First-principles data

Within rev-vdW-DF2, a 3-layer MoSe2 slab with the stacking sequence AbA BcB AbA (registry given bottom first, anions in caps, symmetric dual-gate FET doping, electronic T = 300 K, frozen ions, top-minus-bottom vacuum offset with both sides extrapolated to the slab center (halfway between the outermost atoms)) (remark: the same calculation in r2SCAN+rVV10 missed its lab check) is found to have a Δφ (3×10¹³ electrons/cm²) of 0.0 mV. Within rev-vdW-DF2, SiI3N(C(CH3)(NCH3))(CH3)_ad → SiI2N(C(CH3)(NCH3))(CH3)_ad + I_ad on CoSi2(111) (Si termination) (remark: not checked against measurements; a lower, chelated state may have been missed) is found to have a reaction energy E_rxn, non-interacting separate adsorbates of -2.23 eV. an K atom dissolved interstitially in amorphous Na2Si2O5 (EF at midgap) was studied in DD-PBE0 on r²SCAN geometries (remark: not checked against measurements; a learned potential made the glass), where its most stable charge state equals 1 e. Ti(CH3CH(CH2)CH3)(CH3)Cl2 adsorbed on Al-terminated γ-TiAl(110) was studied in rev-vdW-DF2, where its r_max(Ti–Cl), adsorbate-internal bonds equals 2.50 Å. Within transition-state theory on rev-vdW-DF2//r²SCAN+rVV10, the reaction SiH2* → SiH* + H* (decomposition of an adsorbed fragment; the group's H moves to a surface Si atom that is bonded to its site) bridging neighbouring atoms of two dimers in one row (Si and Si) on otherwise clean Si(001)-(2×1) with one subsurface P atom directly below the reaction site (cell cross-section 2.36 nm² parallel to the surface) (remark: r2SCAN+rVV10 missed its lab check on barriers) is found to have a common logarithm of the reaction rate constant over the barrier (s⁻¹) at T = 400 °C of 6.9, a common logarithm of the reaction rate constant over the barrier (s⁻¹) at T = 600 °C of 8.3, a common logarithm of the reaction rate constant over the barrier (s⁻¹) at T = 800 °C of 9.2 and a common logarithm of the reaction rate constant over the barrier (s⁻¹) at T = 1000 °C of 9.8. nickel monosilicide (space group Pnma, No. 62) was studied in r²SCAN, where its ⟨q_Bader⟩ (Ni) equals -0.52 e and its ⟨q_Bader⟩ (Si) equals 0.52 e. Within PBEsol on rescaled r²SCAN geometries, Cl trapped at a vacancy in W (space group Im-3m) (remark: not checked against measurements) is found to have a log₁₀ cv for 50% Cl trapping at 100 °C (cv in vacancies per host atom) of -100.7, a log₁₀ cv for 50% Cl trapping at 400 °C (cv in vacancies per host atom) of -56.3 and a log₁₀ cv for 50% Cl trapping at 800 °C (cv in vacancies per host atom) of -35.7. Within r²SCAN+rVV10, a full inhibitor layer of butanoic acid (bound by nPrCOOH + OH* → C4H7O2* + H2O) on amorphous SiO2 film surface with an areal OH density of 4.1/nm² (grafting density 3.4 molecules/nm², 1.45 nm² simulation cell) (remark: one patch of a glass that a learned potential made; the slab has a lower form) is found to have a maximum opening diameter after the weakest-bound molecule is lost of 3.6 Å, an A_vdW/A_surface, with A_vdW the area covered by the molecules' van der Waals spheres of 0.82, a maximum gap diameter, d_max of 2.8 Å and an average height of each molecule's highest atom above the surface of 3.8 Å. the reaction Rh(CH3CH(CH2)CH3)F3* → RhF3* + CH3CH(CH2)CH3* on Al/Rh-terminated RhAl(110) was studied in RPBE//rev-vdW-DF2 (remark: this method puts whole depositions too far uphill), where its reaction energy E_rxn, non-interacting separate adsorbates equals 0.91 eV. An unsupported (111) film with a thickness of 1.11 nm, made of iridium (space group Fm-3m, No. 225) (thickness: 5 atomic layers, top-side adsorbate: ordered N at 7.8 atoms/nm², temperature: 300 K, transport direction: [10-1]) was studied in PBEsol on rescaled r²SCAN geometries (remark: not checked against measurements), where its width-normalised ballistic conductance for a chemical potential shift of -0.2 eV equals 20.0 G₀/nm, its width-normalised ballistic conductance for a chemical potential shift of -0.1 eV equals 20.5 G₀/nm, its width-normalised ballistic conductance for a chemical potential shift of +0.1 eV equals 19.4 G₀/nm and its width-normalised ballistic conductance for a chemical potential shift of +0.2 eV equals 20.4 G₀/nm. the gas-phase reaction As(OMe)3 → AsH(OMe)2 + HCHO was studied in r²SCAN-D4//PBE0-D3(BJ) (remark: not checked against measurements), where its heat of reaction at 298 K (ΔH, negative if exothermic) equals 136.4 kJ/mol. Within scalar-relativistic r²SCAN, the isolated neutral Ti–Cu diatomic system (most stable electronic state found) is found to have a highest occupied molecular orbital energy at a separation of 0.2 Å of -4.37 eV, a highest occupied molecular orbital energy at a separation of 0.25 Å of -4.63 eV, a highest occupied molecular orbital energy at a separation of 0.3 Å of -4.96 eV, a highest occupied molecular orbital energy at a separation of 0.35 Å of -5.25 eV, a highest occupied molecular orbital energy at a separation of 0.4 Å of -3.74 eV and a highest occupied molecular orbital energy at a separation of 0.45 Å of -5.09 eV. Within DD-r²SCAN, substitutional Te on the O site (Te_O) in m-hafnia (at the O site with 4 Hf neighbors (average distance 2.20 Å), spin moment 1 μB in the +5 charge state and 0 μB in the +4 charge state, with the +5 charge state in a metastable structure) (remark: it has rearranged away from the named sites; one charge is never the lowest (negative U); an unsure charge correction) is found to have a mass-weighted lattice relaxation ΔQ between the +5 and +4 charge states of 3.62 amu^½ Å and a maximum atomic displacement between charge states +5 and +4 of 0.20 Å. the gas-phase reaction SnCl2(NH2Me) → SnCl2 + MeNH2 was studied in PBE0-D3(BJ), where its initial-state Sn-N bond length for the ligand that is lost equals 2.351 Å, its summed Wiberg-Mayer bond order to the departing ligand equals 0.44, its relaxed stretching force constant of the bond being broken equals 81 N/m, its total Bader charge of the departing ligand in the reactant complex equals 0.13 e and its vertical bond dissociation energy, electronic energy only equals 119 kJ/mol. Within HSE06 on r²SCAN geometries, a Zn atom (bonded to 6 O at 1.98 to 2.42 Å) in a-InGaZnO4 (cooling rate 270 K/ps) (defect-free, melt-quenched sample 7) (remark: such values missed their lab check; a learned potential made the glass) is found to have a QCC C_Q for Zn-67 of -22.8 MHz. Within rev-vdW-DF2, Cu(110) with subsurface interstitial H (1.8 H nm⁻², minimum-energy subsurface site no deeper than 2.15 Å) is found to have a height of the hydrogen atom over the uppermost atoms of the pristine surface of -2.42 Å, a r(H–nearest Cu) of 1.84 Å and a QTAIM charge of H of -0.22 e. one Bi atom on a free-standing h-BN monolayer with a four-atom vacancy (one B atom plus its three nearest neighbors removed) (at its final position after adsorption) was studied in r²SCAN+rVV10, where its atoms-in-molecules (AIM) charge on Bi equals 0.09 e, its Hirshfeld-partitioned spin magnetization on Bi equals 0.77 Bohr magnetons, its net spin moment equals 1 Bohr magnetons and its closest Bi–B distance equals 2.33 Å. The B-Ge pair (B_Al–Ge_Al) in wurtzite aluminum nitride (lowest formation energy configuration for each q) was studied in HSE06 (remark: not checked against measurements), where its relaxation volume (charge state +1, electron reservoir at the VBM) equals -9.8 Å³, its defect relaxation volume in charge state +1 at EF = E_CBM equals -2.8 Å³, its strain derivative of the defect formation energy, dE_f/dε, for biaxial tension in the (001) plane, q = +1, EF at the VBM equals 304 meV/%, its rate of change of the formation energy with uniaxial-stress tensile strain along [100], q = +1, Fermi energy at the valence band edge, lowest value over orientations equals 104 meV/% and its strain coefficient of the formation energy (tension positive) for uniaxial loading along [100] with free lateral relaxation, most positive over orientations, charge +1, Fermi level at EV equals 115 meV/%. An O atom (of a hydroxyl; neighbours In at 2.14 Å (which has 4 O), In at 2.25 Å (6 O), In at 2.40 Å (6 O); H at 0.990 Å; 0.99 Å from the defect) at interstitial H (charge +1; as a hydroxyl; nearest metals In at 2.6 Å, In at 2.7 Å, In at 2.8 Å, Ga at 2.8 Å and In at 3.0 Å) in amorphous In-Ga-Zn oxide (In:Ga:Zn = 3:1:1) (1 eV broadening, energy scale calibrated to ZnO's measured peak) was studied in r²SCAN with a full core hole (remark: not checked against measurements; a learned potential made the glass), where its O K-edge absorption cross section at the 1st of 2 peaks equals 0.89 Mb and its O K-edge absorption cross section at the 2nd of 2 peaks equals 1.55 Mb. Ag on Mo's site in Mo2N (space group I41/amd) (rich limits set by the pure elements or spontaneous vacancies, ignoring other compounds) was studied in r²SCAN (remark: not checked against measurements; the host's order may not be its lowest; the perfect host can distort, which makes this less sure; may not be converged with the cell's size), where its heat of solution of bulk silver at the Mo-rich limit equals 1.05 eV and its heat of solution of bulk silver at the N-rich limit equals 1.03 eV. (La, Al) co-substituted perovskite SrTiO3 (1 La on Sr sites and 1 Al on Ti sites per 4 formula units) (lowest-energy config. found, film: (110), biaxial strain: 0%, SG P1, axes: pseudocubic with a ≤ b, single domain, const. strain, T = 0 K) was studied in LDA (remark: the same calculation in r2SCAN+rVV10 missed its lab check; for one orientation of the dopants; the cell is polar, so this may be a frozen ferroelectric's response; omits the quantum motion that keeps real SrTiO3 non-polar), where its avg. static dielectric constant κ equals 86.2, its out-of-plane static dielectric constant equals 98.5, its static dielectric tensor component εaa equals 79.7, its εb(0) equals 130 and its c-axis static dielectric constant equals 48.9. the gas-phase DEA channel SiCl2(SH) + e⁻ → SiCl2⁻ + SH was studied in ωB97M-V//ωB97X-D3(BJ) (remark: not checked against measurements), where its thermochemical onset at 0 K equals 0.79 eV. The F-vacancy pair (F_O–v_Sn) in tetragonal rutile stannic oxide (lowest formation energy configuration for each q) was studied in HSE06 (remark: the supercell may bias an open shell's anisotropy; not checked against measurements), where its strain derivative of the defect formation energy, dE_f/dε, for biaxial tension in the (001) plane, q = -2, EF at the VBM equals -194 meV/%, its rate of change of the formation energy with uniaxial-stress tensile strain along [100], q = -2, Fermi energy at the valence band edge, lowest value over orientations equals -51 meV/% and its strain coefficient of the formation energy (tension positive) for uniaxial loading along [100] with free lateral relaxation, most positive over orientations, charge -2, Fermi level at EV equals -30 meV/%. Within ωB97X-D3(BJ) (ωB97X-V for some structures), the O-transfer channel of the gas-phase Ru(C6H6) + N2O reaction leading to RuO(C6H6) + N2 is found to have a transition-state entropy at 298 K and 1 bar (relative to the separated reactants, triplet path, step 2 of 2) of -136.8 J/(mol K) and a zero-point contribution to the transition-state enthalpy (relative to the separated reactants, triplet path, step 2 of 2) of -3.9 kJ/mol.